| compound | theory | remark | result |
|---|---|---|---|
| amorphous Si46S54 | r2SCAN | a learned potential made the glass | low-frequency dielectric constant 6.16 |
| amorphous As30Ge11Te43S16 | r2SCAN | a learned potential made the glass | low-frequency dielectric constant 19.9 |
| glassy Zn27.3Ga9.7Hf7O55.9 | r2SCAN+rVV10 | a learned potential made the glass | density 6.267 g/cm^3; modulus of elasticity in tension 103 GPa; ⟨CN_cation⟩ 4.56; bond length (mean) 1.988 angstrom; ΔEf -2.10 eV/atom |
| glassy Hf27.4La9Si2.7O34.7N26.1 | r2SCAN | a learned potential made the glass | low-frequency dielectric constant 22.0 |
| glassy GeSbTeSe (atomic ratio Ge:Sb:Te:Se = 10:48:27:15) | r2SCAN with HSE06's shift | a learned potential made the glass; this method failed a lab check: Tauc gap, between like materials | calculated band gap energy by the Tauc method 0.554 eV |
| glassy Hf18.5Al12.3La5.4O63.7 | r2SCAN+rVV10 | a learned potential made the glass | density 7.247 g/cm^3; modulus of elasticity in tension 144 GPa; ⟨CN_cation⟩ 5.95; bond length (mean) 2.107 angstrom; ΔEf -3.59 eV/atom |
| glassy Hf19.6Al8.4Ta5.7O66.2 | r2SCAN with HSE06's shift | a learned potential made the glass | calculated band gap energy by the Tauc method 5.02 eV; optical constant n at 633 nm 2.028 |
| glassy Hf24.6La5.8Sr5.8O63.8 | r2SCAN with HSE06's shift | a learned potential made the glass | calculated band gap energy by the Tauc method 5.52 eV; optical constant n at 633 nm 1.994 |
| amorphous La55Zr32Ta13 oxide | r2SCAN | a learned potential made the glass | low-frequency dielectric constant 23.4 |
| glassy Si20.4Ca12.7Na4.1Mg3.7O59.2 | r2SCAN with HSE06's shift | a learned potential made the glass | calculated band gap energy by the Tauc method 6.14 eV; optical constant n at 633 nm 1.605 |
| glassy Si40.7O14.8N44.4 | r2SCAN+rVV10 | a learned potential made the glass | density 2.911 g/cm^3; modulus of elasticity in tension 212 GPa; ⟨CN_cation⟩ 3.99; bond length (mean) 1.720 angstrom; ΔEf -1.45 eV/atom |
| amorphous Si49B21Na15Ti15 oxide | r2SCAN | a learned potential made the glass | low-frequency dielectric constant 6.06 |
| glassy GeTeSeS (atomic ratio Ge:Te:Se:S = 26:11:45:18) | r2SCAN with HSE06's shift | a learned potential made the glass; this method failed a lab check: Tauc gap, between like materials | calculated band gap energy by the Tauc method 1.60 eV |
| glassy Si20.5B15.4O64.1 | r2SCAN+rVV10 | a learned potential made the glass | density 2.032 g/cm^3; modulus of elasticity in tension 43.5 GPa; ⟨CN_cation⟩ 3.56; bond length (mean) 1.527 angstrom; ΔEf -2.79 eV/atom |
| glassy Si21.1Al9.6Sr6.3O63 | HSE06 | a learned potential made the glass | calculated gap with tail states 5.56 eV |
| glassy Al16Ga15.2In8.8O60 | r2SCAN with HSE06's shift | a learned potential made the glass | optical constant n at 633 nm 1.851 |
| glassy Al13.6Hf10.2Ta10.2O66.1 | r2SCAN | a learned potential made the glass | low-frequency dielectric constant 14.8 |
| glassy Ta19.1Y13.3O67.6 | r2SCAN with HSE06's shift | a learned potential made the glass | calculated band gap energy by the Tauc method 4.88 eV; optical constant n at 633 nm 2.071 |
| glassy Ta18.5Y8Hf3.2Al2.2O68.1 | r2SCAN | a learned potential made the glass | low-frequency dielectric constant 17.2 |
| glassy In36.1Zn4.9O59 | r2SCAN+rVV10 | a learned potential made the glass | density 6.822 g/cm^3; modulus of elasticity in tension 108 GPa; ⟨CN_cation⟩ 5.50; bond length (mean) 2.148 angstrom; ΔEf -1.75 eV/atom |
| glassy Sn16.5In14.3Ga5.9O63.3 | r2SCAN with HSE06's shift | a learned potential made the glass | optical constant n at 633 nm 2.060 |
| glassy InAgSe (atomic ratio In:Ag:Se = 11:5:84) | r2SCAN+rVV10 | a learned potential made the glass | density 4.914 g/cm^3; modulus of elasticity in tension 19.3 GPa; bond length (mean) 2.532 angstrom; ΔEf -0.0747 eV/atom |
| amorphous Hf51Ta49 oxide | r2SCAN with HSE06's shift | a learned potential made the glass | calculated band gap energy by the Tauc method 4.73 eV; optical constant n at 633 nm 2.135 |
| glassy Zn30.4Zr13O56.5 | r2SCAN | a learned potential made the glass | low-frequency dielectric constant 18.8 |